Calculated properties

the aqueous cleavage of the Si-Si bond of SiH(OH)-SiH2 in the ring SiH(OH)(SiH2)5 (a cluster model of amorphous silicon) by HF (3 added explicit waters, c(etchant) = 1 mol/L, along the associative path) was studied in LC-ωPBE-D3(BJ)/SMD//B3LYP-D4 (remark: this method missed its lab check; the change with temperature is unreliable), where its common logarithm of the transition-state theory (TST) rate per bond per second in 1 molar etchant at 80 °C equals -3.2.
Within HSE06, a vacancy–Mg defect pair (V_Si–Mg_Si) in 4H-silicon carbide (on a hexagonal Si lattice site and a quasi-cubic Si lattice site, respectively, total spin moment 2 μB in the -2 charge state and 3 μB in the -3 charge state) (remark: the same atoms are lower as another defect; the spin is unsure; may be a broken-symmetry spin state; the pair isn't bound at some charges; such barriers missed their lab check, and real ones can be far lower) is found to have a classical electron capture barrier at charge -2 from the configuration coordinate diagram of 0.56 eV and a Marcus activation energy for electron capture by the defect in charge state -2 of 0.57 eV.
Within LAK on r²SCAN geometries, an O atom (bonded to 1 In and 2 Ga at 1.87 to 2.18 Å) in amorphous In-Ga-Zn-O (In:Ga:Zn = 1:3:2) (quenched, defect-free, sample ID 8) (remark: such values missed their lab check; a learned potential made the glass) is found to have a ¹⁷O quadrupolar coupling constant C_Q of 3.86 MHz.
Within r²SCAN ΔSCF on r²SCAN+rVV10 geometries, an N atom (in C6H18N3Sn; bonded to 2 C and Sn; one of 3 alike) of the adsorbed product of the step Ge-H* + Sn(NMe2)4 → Ge-Sn(NMe2)3* + HNMe2 on Ge(100)-(2×1), with one H on each dimer atom (coverage 0.78 per nm²) (remark: its lab check passed, but had no case like this; the product may have lower forms) is found to have a N 1s binding energy (referenced to the vacuum level of the adsorbate-free surface, calibrated to one measured line) of 402.15 eV.
the aqueous cleavage of the Si-O bond of SiF3-OSi(OH)3 (a cluster model of SiO2) by H3PO4 (2 further explicit waters, etchant at 1 mol/L, associative path) was studied in PBE0-D3(BJ)/SMD//B3LYP-D4 (remark: this method missed its lab check; a lower path may exist), where its largest free energy barrier at 25 °C measured from the reactants or any preceding minimum equals 52.4 kJ/mol and its common logarithm of the transition-state theory (TST) rate per bond per second in 1 molar etchant at 25 °C equals 3.6.
Within LAK on r²SCAN geometries, an O atom (bonded to 4 In; 3.05 Å from the defect) at an O vacancy (charge +2; the missing O was bonded to 2 In and 1 Ga; nearest metals Ga at 2.0 Å, In at 2.3 Å, In at 2.6 Å, Ga at 2.9 Å and Ga at 3.7 Å) in amorphous In-Ga oxide (In:Ga = 2:1) (remark: such values missed their lab check; a learned potential made the glass) is found to have a ¹⁷O quadrupolar coupling constant C_Q of 1.85 MHz.
an interfacial N dangling bond backed by three Ga, with F added, in SiO₂ on the polar faces of GaN (1.1 Å from the SiO₂/N-face GaN(0001̄) interface (interface 2), on the GaN side) was studied in r2SCAN (remark: one site in one model; the site was built around H, so may be tight; a lower structure may be missing; the passivant doesn't stay bonded at the defect; the defect moves or rebonds away from this site; not checked against measurements), where its binding energy (bound if positive) versus interstitial F at a depth of 4.9 Å in GaN, Fermi energy at mid-gap of GaN equals 1.41 eV and its binding energy of F (positive for bound) referenced to the F interstitial 4.9 Å deep in GaN, E_F at the conduction-band minimum of GaN equals 0.94 eV.
The band of the antisymmetric N-H stretch of NH2 bonded to N and Rh (one mode per cell) at the reacting site after the step N2H4 → NHNH2* + H* (N2H4 dissociates at a bond to H) on pristine Rh(111) (computational cell 1.0 nm² in area) was studied in r²SCAN+rVV10 (remark: the product may have lower forms), where its bond length averaged over the stretching bonds equals 1.020 Å and its longitudinal Cartesian force constant between the bonded atoms equals 38.6 eV/Å².
gaseous Ni(N(CH3)2)(acac) (acac: acetylacetonate) was studied in ωB97X-D3(BJ), where its μ equals 1.13 D.
the gas-phase abstraction Ti(CH3)2Cp2 + Cl → Ti(CH2)(CH3)Cp2 + HCl was studied in ωB97M-V//ωB97X-D3(BJ), where its Eckart κ(T) for the highest transition state at T = 100 °C equals 1, its Eckart κ(T) for the highest transition state at T = 200 °C equals 1, its Eckart κ(T) for the highest transition state at T = 300 °C equals 1 and its Eckart κ(T) for the highest transition state at T = 400 °C equals 1.
Within r²SCAN+rVV10, the reaction O-Ni(C5H5)* + H2S → O-Ni(SH)* + CpH (co-reactant's ligand exchange; following O-H* + NiCp2 → O-Ni(C5H5)* + CpH; the grafted Ni is bonded to one O of the surface) on hydroxylated α-cristobalite SiO₂(101) with 4.9 single silanols per nm² (slab model with a 1.63 nm² lateral cell) is found to have a length of the newly formed Ni-S bond in the product of 2.14 Å.
A Zn atom (bonded to 5 O at 1.97 to 2.20 Å) in amorphous InZnO_x (In/Zn = 1/2) (quenched, defect-free, sample ID 6) was studied in r²SCAN with semicore states (remark: such values missed their lab check; a learned potential made the glass), where its ⁶⁷Zn NQCC (C_Q) equals 10.7 MHz.
A N–Ge defect pair (N_O–Ge_Zr) in monoclinic zirconia (ground-state configuration in each charge state) was studied in DD-r²SCAN (remark: not checked against measurements), where its lowest principal elastic dipole moment at charge +3 and E_F = E_v (positive sign: defect expands the lattice) equals -3.6 eV, its second-largest principal value of the elastic dipole tensor P_ij at q = +3 with the Fermi level at the valence band edge (positive sign for expansion) equals 2.7 eV and its largest principal value of the elastic dipole tensor in charge state +3 with the Fermi level at the VBM (positive for lattice expansion) equals 6.1 eV.
gaseous MoCl4(PMe3)2 (name: tetrachlorobis(trimethylphosphine)molybdenum) was studied in G0W0@ωB97X-D3(BJ)//ωB97X-D3(BJ) (remark: not checked against measurements), where its binding energy of occupied level 7 counted down from the HOMO, degenerate levels counted once equals 11.2 eV, its binding energy of occupied level 8 counted down from the HOMO, degenerate levels counted once equals 11.2 eV, its binding energy of occupied level 9 counted down from the HOMO, degenerate levels counted once equals 11.4 eV, its binding energy of occupied level 10 counted down from the HOMO, degenerate levels counted once equals 11.5 eV, its binding energy of occupied level 11 counted down from the HOMO, degenerate levels counted once equals 11.6 eV and its binding energy of occupied level 12 counted down from the HOMO, degenerate levels counted once equals 12.2 eV.
an O vacancy near the interface of amorphous HfO2 on amorphous SiO2 (model 2) (2.6 Å into the amorphous HfO2 from interface 1, total charge 0, reaction: the O vacancy + H2 → 2 H on its cations) was studied in RPBE (remark: one path at one site in one model; the products have a lower arrangement; not checked against measurements), where its final-state energy, E_FS, with the bare neutral site and H₂ in the gas phase as the energy zero equals -0.74 eV.
Within HSE06 ΔSCF on r²SCAN+rVV10 geometries, an F atom (bonded to Si of the surface; one of 2 alike) of reacted SF6 (split into F4S (with no bond to the surface) and 2 × F (on Si)) on dimerized Si(100) (2×1) fully covered by NH₂/H pairs, one per dimer, with the NH₂ groups in line along one side of the row (0.85 nm⁻² coverage) (remark: its lab check passed, but had no case like this; other products may be lower) is found to have a F 1s binding energy (referenced to the vacuum level of the adsorbate-free surface, calibrated to one measured line) of 689.83 eV.
The interstitial H-H pair in molybdenum (space group Im3̄m) (pair at 3.69 Å in a cell of 108 lattice sites, no bridging host atoms, 4 Mo in the first shell of each H) was studied in PBEsol on rescaled r²SCAN geometries (remark: not checked against measurements), where its binding energy E_b (positive values indicate an attractive interaction) equals -0.002 eV.
the Al(OH)₂(H₂O)-SbH₂ + H₂O₂ reaction in water (Al–Sb bond oxidation, cluster model of AlSb) (3 additional explicit water molecules, 1 M etchant, stepwise oxidation) was studied in PBE0-D3(BJ)/SMD//B3LYP-D4 (remark: this method missed its lab check; the change with temperature is unreliable; the metal has fewer neighbors than in many solids, so may react far more easily than its film; the metal may hold too few waters; ωB97M-V's barriers on metals are below measured ones), where its common logarithm of the transition-state theory (TST) rate per bond per second in 1 molar etchant at 80 °C equals 7.8.
the reaction TaH3Cp2* + H* → TaH2Cp2* + H2* on N-terminated ε-TaN(10-11) was studied in harmonic transition-state theory on optB88-vdW//rev-vdW-DF2 (remark: the same calculation in rev-vdW-DF2 missed its lab check on barriers; an adsorbate's ring lies on the surface, and has nearly left its metal; the barrier may be far too high, as the path may not begin at the reactant's lowest pose; no saddle, and the path may rise further; a reactant or product has no intact minimum), where its log10 of the forward rate constant in s⁻¹ at 200 °C, per site at unit coverages equals -16.0, its log10 of the forward rate constant in s⁻¹ at 300 °C, per site at unit coverages equals -10.6 and its log10 of the forward rate constant in s⁻¹ at 400 °C, per site at unit coverages equals -6.8.
[RuO₂(C₂O₄)(H₂O)] in aqueous solution (trigonal bipyramidal, triplet, ligand bound by 2 carboxyl O; ligand, in any protonation state: oxalate) was studied in B3LYP-D4/C-PCM with no outer waters, where its bond distance d(O–H) for the H with the most positive atomic charge equals 0.976 Å, its vibrational ZPE equals 153.8 kJ/mol and its co-ordination number of the ruthenium centre equals 5.
Within binary-encounter-Bethe (BEB) theory on G0W0 levels//ωB97X-D3(BJ), gaseous IrOBr4 (name: tetrabromooxoiridium) (remark: not checked against measurements) is found to have an electron-impact ionisation rate coefficient for Maxwellian electrons at kT = 2 eV of 8e-16 m³/s, an electron-impact ionisation rate coefficient for Maxwellian electrons at kT = 3 eV of 6.4e-15 m³/s, an electron-impact ionisation rate coefficient for Maxwellian electrons at kT = 5 eV of 3.9e-14 m³/s and an electron-impact ionisation rate coefficient for Maxwellian electrons at kT = 10 eV of 1.9e-13 m³/s.
Within PBEsol on HSE06 geometries, a Sr–F defect pair (Sr_Hf–F_O) in ordered Hf₀.₅Zr₀.₅O₂ (space group Pc) (polar orthorhombic phase, Hf and Zr in alternate (001) planes, charge 0, spin 1/2, on the O site with 2 Hf and 1 Zr at a mean 2.11 Å, about C1 symmetry, nucleus: O with 2 Hf at 2.12 to 2.19 Å, 1 O at 2.26 Å and 1 Zr at 2.26 Å, with the most spin) (remark: this charge is never the stable one; the defect's images may have set the spin's place) is found to have a ¹⁷O isotropic hyperfine coupling constant of -35.7 MHz, a ¹⁷O dipolar hyperfine coupling T (A∥ = a_iso + 2T) of -68.4 MHz, a ¹⁷O quadrupole coupling constant of -5.98 MHz and a spin density integrated over the atom's Voronoi cell of 0.441 electrons.
Within r²SCAN + transition-state theory with a kT/h prefactor, a normal As-As bond close to the interface between Al₂O₃ and the As-terminated GaAs(001) surface (1.5 Å into the GaAs from interface 2, the lower As-terminated (001) face of GaAs against Al2O3, total charge 0, reaction: among the atoms of As-As + H2, a step that breaks As-As, As-H, As-H, O-Al and Al-H and forms As-H, As-H and As-H) (remark: one path at one site in one model; a more direct path may be much lower; more than one step, with one saddle converged; r2SCAN's zero-point terms may not suit the hybrids; not checked against measurements) is found to have a log10 of the forward rate constant (s⁻¹) from the ZPE-corrected barrier at 125 °C of 1.7, a log10 of the forward rate constant (s⁻¹) from the ZPE-corrected barrier at 400 °C of 6.5, a log10 of the ZPE-corrected reverse rate constant in s⁻¹ at 125 °C of -2.4 and a log10 of the ZPE-corrected reverse rate constant in s⁻¹ at 400 °C of 4.1.
Within HSE06 ΔSCF on r²SCAN geometries, an In atom (neighbours O at 2.04, 2.10, 2.21, 2.21 and 2.27 Å; nearest metal Ga at 3.01 Å) in amorphous In-Ga-Zn-O (In:Ga:Zn = 3:2:1) (quenched, defect-free, sample ID 7) (remark: not checked against measurements; a learned potential made the glass) is found to have an In 3d core-level shift (CLS) from the mean In binding energy in the pristine film of 0.49 eV.